formula  system  method  remark  infrared intensity (per cell, field normal to the surface) [km/mol]
amorphous SiO2 with 4.1 OH/nm²  band of the rock of CH3 bonded to N (mixed with the rock of CH3 bonded to C; the higher in wavenumber of 2 such; 3 modes per cell) at the reacting site before the step O-H* + O-Hf(NEtMe)3* → (O)2Hf(NEtMe)2* + HNEtMe (earlier: Hf(NEtMe)4 binds at O-H and loses NEtMe as HNEtMe), lateral cell size 1.5 nm²  GGA-PBEsol  not checked against measurements; one small patch, and a learned potential made the glass  13